| Compound | Space group | System | Functional | Result |
|---|---|---|---|---|
| Rb3K2LiBi2 | R-3m | - | DD-RSH-CAM | calculated E_g^dir 1.004 eV |
| MnNi₇ | Fm3̄m, No. 225 | at 4 gigapascals | PBEsol+DMFT | long-time d-shell moment in the paramagnet (maximum over sites) 3.487 μB; largest instantaneous d-shell moment m_inst 3.654 μB |